First-principles data

Task: estimate the r²SCAN ΔSCF on r²SCAN+rVV10 geometries result for a surface Si atom (bonded to O and 2 Si, and to O of the adsorbate; 1.4 Å below the adsorbate-free surface's top heavy atom) beside reacted butanal (inserted into a surface Si-Si bond) on Si(100)-2×1 surface saturated with H–Si–Si–OH dimers, all oriented the same way within a row (adsorbate coverage of 0.85 per nm²) (remark: other products may be lower).
Answer: EB(Si 2p3/2) (adsorbate-free surface E_vac = 0, calibrated to one experimental line) 105.19 eV, Si 2p3/2 binding energy shift relative to the substrate peak 1.62 eV, initial-state Si 2p3/2 chemical shift referenced to the substrate signal 0.86 eV and Si 2p3/2 XPS shift due to final-state effects, measured from the substrate's own peak 0.76 eV

Q: What does PBEsol ΔSCF on r²SCAN+rVV10 geometries give for a surface Si atom (bonded to 3 Co and Si, and to O of the adsorbate; level with the adsorbate-free surface's top heavy atom) beside intact adsorbed CO2 on clean CoSi2(111) with the surface stacking sequence Si/Co/Si (adsorbate coverage of 0.91 per nm²) (remark: its lab check passed, but had no case like this)?
A: The Si 2p3/2 binding energy (referenced to the Fermi level, calibrated to one measured line) is 99.90 eV and the Si 2p3/2 binding energy shift relative to the substrate peak is 0.32 eV.

Q: What does RPBE ΔSCF on r²SCAN+rVV10 geometries give for a surface Si atom (bonded to 4 Ni and Si, and to Cl of the adsorbate; 0.1 Å above the adsorbate-free surface's top heavy atom) beside reacted BCl3 (split into BCl2 (on Ni and Si) and Cl (on Si)) on clean NiSi(010) (Pnma setting, b the shortest axis) (adsorbate coverage of 0.89 per nm²) (remark: its lab check passed, but had no case like this; the thin slab distorts; the surface is metastable, as it has a lower form; other products may be lower)?
A: The Si 2p3/2 binding energy (referenced to the Fermi level, calibrated to one measured line) is 99.85 eV and the Si 2p3/2 binding energy shift relative to the substrate peak is 0.17 eV.

Q: What does HSE06 ΔSCF on r²SCAN+rVV10 geometries give for a surface Si atom (bonded to 3 O, and to I of the adsorbate; 1.6 Å below the adsorbate-free surface's top heavy atom) beside reacted HfI4 (inserted into a surface Si-O bond) on dehydrated amorphous SiO2 with strained, exposed Si sites and 1.4 free OH/nm² (adsorbate coverage of 0.69 per nm²) (remark: its lab check passed, but had no case like this; one small patch, and a learned potential made the glass; the surface is metastable, as it has a lower form; other products may be lower)?
A: The EB(Si 2p3/2) (adsorbate-free surface E_vac = 0, calibrated to one experimental line) is 109.26 eV and the Si 2p3/2 binding energy shift relative to the substrate peak is 0.41 eV.

Q: What does r²SCAN ΔSCF on r²SCAN+rVV10 geometries give for a Si atom (in C3H9Si; bonded to 3 C, and to N of the surface) of the adsorbed product of the step N-H* + SiMe3(NMe2) → N-SiMe3* + HNMe2 on TiN(111) with NH adsorbed at 100% of the lattice positions that the next N atoms would occupy (adsorbate coverage of 1.08 per nm²) (remark: its lab check passed, but had no case like this; an idealized termination; the product may have lower forms; the hole is probably overscreened in this small cell)?
A: The Si 2p3/2 binding energy (referenced to the Fermi level, calibrated to one measured line) is 100.99 eV.

Task: estimate the r²SCAN ΔSCF on r²SCAN+rVV10 geometries result for a Si atom (in C3H9Si; bonded to 3 C, and to N of the surface) of reacted SiMe3Cl (split into C3H9Si (on N) and Cl (on Hf)) on aminated monoclinic HfO2(001) with 3.8 × 10¹⁴ cm⁻² bridging NH2 and 3.8 × 10¹⁴ cm⁻² bridging OH (adsorbate coverage of 0.95 per nm²) (remark: its lab check passed, but had no case like this; the surface is metastable, as it has a lower form; other products may be lower).
Answer: EB(Si 2p3/2) (adsorbate-free surface E_vac = 0, calibrated to one experimental line) 105.51 eV

Task: estimate the PBEsol ΔSCF on r²SCAN+rVV10 geometries result for a Si atom (in C3H7Cl2Si; bonded to C and 2 Cl, and to O of the surface) of the adsorbed product of the step O-H* + Si(nPr)Cl3 → O-Si(nPr)Cl2* + HCl on hydroxylated α-Al2O3(0001), with 15.3 bridging OH per nm² (coverage 0.73 per nm²) (remark: its lab check passed, but had no case like this; the product may have lower forms).
Answer: EB(Si 2p3/2) (adsorbate-free surface E_vac = 0, calibrated to one experimental line) 106.43 eV

Task: estimate the PBEsol ΔSCF on r²SCAN+rVV10 geometries result for a surface Si atom (bonded to 2 Si and 4 Ti, and to Pt of the adsorbate; level with the adsorbate-free surface's top heavy atom; one of 2 alike) beside reacted Pt(MeCp)Me3 (split into C3H9Pt (on Si and Ti) and C6H7 (on Ti)) on clean C54-TiSi2(001) (adsorbate coverage of 0.64 per nm²) (remark: its lab check passed, but had no case like this; the thin slab distorts; the surface is metastable, as it has a lower form; other products may be lower).
Answer: Si 2p3/2 binding energy (referenced to the Fermi level, calibrated to one measured line) 99.47 eV and Si 2p3/2 binding energy shift relative to the substrate peak 0.31 eV

Q: What does RPBE ΔSCF on r²SCAN+rVV10 geometries give for a Si atom (in SiH; bonded to H, and to 3 Ir of the surface) of reacted SiH3 (split into SiH (on Ir) and 2 × H (on Ir)) on adsorbate-free Ir(111) (adsorbate coverage of 0.98 per nm²) (remark: its lab check passed, but had no case like this; other products may be lower)?
A: The Si 2p3/2 binding energy (referenced to the Fermi level, calibrated to one measured line) is 99.80 eV.

Task: estimate the HSE06 ΔSCF on r²SCAN+rVV10 geometries result for a surface Si atom (bonded to 3 N, and to O of the adsorbate; 0.1 Å below the adsorbate-free surface's top heavy atom) beside reacted atomic O (turned into OH (with H from the slab, on Si)) on β-Si3N4(0001) with 6.0 Si-H and 6.0 NH per nm² (adsorbate coverage of 0.67 per nm²) (remark: its lab check passed, but had no case like this; other products may be lower).
Answer: EB(Si 2p3/2) (adsorbate-free surface E_vac = 0, calibrated to one experimental line) 105.84 eV and Si 2p3/2 binding energy shift relative to the substrate peak 0.23 eV

Q: What does r²SCAN ΔSCF on r²SCAN+rVV10 geometries give for a Si atom (in C3H9Si; bonded to 3 C, and to 3 Mo of the surface) of the adsorbed product of the step SiMe3(NMe2) → SiMe3* + NMe2* on bare Mo(110) (coverage 0.89 per nm²) (remark: its lab check passed, but had no case like this; the product may have lower forms)?
A: The Si 2p3/2 binding energy (referenced to the Fermi level, calibrated to one measured line) is 99.85 eV.

Task: estimate the HSE06 ΔSCF on r²SCAN+rVV10 geometries result for a Si atom (in C2H6Si; bonded to 2 C, and to 2 O of the surface) of the adsorbed product of the step O-H* + O-SiMe2(NMe2)* → (O)2SiMe2* + HNMe2 (earlier: SiMe2(NMe2)2 binds at O-H and loses NMe2 as HNMe2) on non-crystalline InGaZnO4 carrying 6.9 OH per nm² of surface (adsorbate coverage of 0.86 per nm²) (remark: its lab check passed, but had no case like this; one small patch, and a learned potential made the glass; the surface is metastable, as it has a lower form; the product may have lower forms).
Answer: EB(Si 2p3/2) (adsorbate-free surface E_vac = 0, calibrated to one experimental line) 105.61 eV

Task: estimate the RPBE ΔSCF on r²SCAN+rVV10 geometries result for a Si atom (bonded to 2 C and 2 Cl) of intact adsorbed SiMe2Cl2 on bare RuAl(110) (coverage 1.00 per nm²) (remark: its lab check passed, but had no case like this; at best metastable, as a reacted form is lower).
Answer: Si 2p3/2 binding energy (referenced to the Fermi level, calibrated to one measured line) 102.22 eV

Task: estimate the PBEsol ΔSCF on r²SCAN+rVV10 geometries result for a Si atom (bonded to 2 H and 2 Cl, and to O of the surface) of intact adsorbed SiH2Cl2 on pristine MgO (100) facet (adsorbate coverage of 0.71 per nm²) (remark: its lab check passed, but had no case like this; a bond of the surface opens).
Answer: EB(Si 2p3/2) (adsorbate-free surface E_vac = 0, calibrated to one experimental line) 106.18 eV

Task: estimate the RPBE ΔSCF on r²SCAN+rVV10 geometries result for a Si atom (in Cl5Si2; bonded to 2 Cl and Si, and to Ni of the surface) of reacted Si2Cl6 (split into Cl5Si2 (on Ni) and Cl (on Al and Ni)) on pristine NiAl (110) facet (adsorbate coverage of 1.08 per nm²) (remark: its lab check passed, but had no case like this; other products may be lower).
Answer: Si 2p3/2 binding energy (referenced to the Fermi level, calibrated to one measured line) 100.96 eV

Task: estimate the HSE06 ΔSCF on r²SCAN+rVV10 geometries result for a surface Si atom (bonded to 3 C, and to C of the adsorbate; level with the adsorbate-free surface's top heavy atom) beside reacted CF2 (turned into CHF2 (with H from the slab, on Si)) on Si-face 4H-SiC(0001) with 1 ML of H in on-top sites (adsorbate coverage of 1.02 per nm²) (remark: other products may be lower).
Answer: EB(Si 2p3/2) (adsorbate-free surface E_vac = 0, calibrated to one experimental line) 105.70 eV and Si 2p3/2 binding energy shift relative to the substrate peak 0.06 eV